Simulation summary

InKRb₂Br₄ [No. 10] was studied in TASK, where its calculated lowest direct bandgap equals 5.009 eV.
Within r2SCAN meta-GGA, ZnPd₂MgCa [No. 119] is found to have a DOS within ~0.2 eV of EF of 0.340 states/eV per atom, a polarization-averaged intraband plasma energy of 5.327 eV, an intraband plasma frequency ωp (E ∥ ab) of 5.267 eV, a Drude plasma frequency for light polarized along c of 5.447 eV, a bulk resistivity × MFP, directional mean of 14.90 10⁻¹⁶ Ω m² and a resistivity–mean free path product in the basal plane of 15.46 10⁻¹⁶ Ω m².
Mo₃Nb₂HfN₆ [No. 149] was studied in HSE06 hybrid DFT, where its calculated band gap Eg equals 0.00 eV.
Within r2SCAN meta-GGA, Au2AgGa [P4/mmm] is found to have a ρ_calc of 13.66 g/cm³, an average nearest-neighbor distance of 2.810 Å, a lattice parameter along the a axis of 3.501 Å, a c-axis length of 5.672 Å and a mean distance d_avg of the 13 nearest atoms from the Au site of 3.000 Å.
MgSr₂Ba [No. 123] was studied in DFT (PBEsol), where its formation energy from the elements equals -0.01 eV per atom.
Within PET-OMat-S (machine-learned potential), Zn₂PtGe [No. 194] is found to have a bulk modulus B0 of 108 GPa.
Y₃MgN [No. 221] was studied in rMGGAC, where its calculated band gap Eg equals 0.00 eV.
Within PET-OMAD-S (machine-learned potential), ordered In₀.₂₅Al₀.₇₅As₀.₂₅P₀.₇₅ [No. 160] is found to have a formation energy from the elements of -0.43 eV per atom.